First-principles data

r2SCAN predicts that the hydrogen interstitial (Hᵢ) in β-Si₃N₄ (charge state -1) has a distance from H to each of its 4th through 5th closest N neighbors of 2.12 Å, a H–N stretching force constant for the 4th to 5th nearest N atoms of 4.0 eV/Å², a 3rd shortest H–Si interatomic distance of 2.26 Å, a k_stretch(H–Si) for the 3rd nearest Si of -0.4 eV/Å², a H–N distance (6th nearest N atom) of 2.30 Å and a bond-stretching force constant k between H and its 6th closest N atom of 1.2 eV/Å².

r2SCAN predicts that the hydrogen interstitial (Hᵢ) in c-BN (charge-neutral, 1 unpaired spin) has a H–N distance (2nd to 4th nearest N atoms) of 2.07 Å and a bond-stretching force constant between hydrogen and each of its 2nd to 4th closest nitrogen atoms of 3.0 eV/Å².